ordered PtS1.5Te0.5 [P3m1, #156] by rev-vdW-DF2 → heat of formation -0.4 eV atom⁻¹
HgYOSe [C2, #5] by WC → heat of formation -2.1 eV atom⁻¹
CdGePSb [I2_12_12_1, #24] by PET-OMat-S+D3(BJ) (machine-learned potential) → heat of formation 0.1 eV atom⁻¹
Mg2ScIn [P4/mmm, #123] by RPA@r2SCAN → heat of formation -0.3 eV atom⁻¹
Cs4HCl2Br [P2/m, #10] by vdW-DF3-opt2 (remark: doubtful: it includes the strain energy of another functional's geometry) → heat of formation -1.6 eV atom⁻¹
BaAl2O4 [I4_1/a, #88] by SevenNet-l3i5 (machine-learned potential) → heat of formation -2.6 eV atom⁻¹ [observed: BaAl2O4 (P63): formation enthalpy -2326 kJ/mol]
LuScV2O8 [I-4m2] by DFT (r2SCAN) → heat of formation -3.2 eV atom⁻¹
VCdI4 [C2/m] by optB88-vdW → heat of formation -1.0 eV atom⁻¹
BaTiS3 [P4mm, #99] by hybrid DFT (HSE06) → heat of formation -1.8 eV atom⁻¹
V6PtMg [Pm-3, #200] by hybrid DFT (HSE06) (remark: doubtful: it includes the strain energy of another functional's geometry) → heat of formation -0.1 eV atom⁻¹
Ga2B2N3Sb [R3m, #160] by MACE-MPA-0 (machine-learned potential) → heat of formation 0.0 eV atom⁻¹
CoCuIn2 [Imm2] by MACE-MPA-0 (machine-learned potential) → heat of formation 0.1 eV atom⁻¹